MACE-MPA-0 (machine-learned potential) gives monoclinic PbGeO$_{4}$ (space group No. 14) a shear modulus (VRH average) of 70.34 GPa, a VRH-averaged elastic modulus E of 184.9 GPa, a highest phonon frequency at q = 0 for the cell used in the calculation of 646.2 cm-1, a ν$_{VRH}$ of 0.314, a polycrystalline longitudinal sound velocity of 5.503 km/s and a polycrystalline shear wave velocity of 2.863 km/s.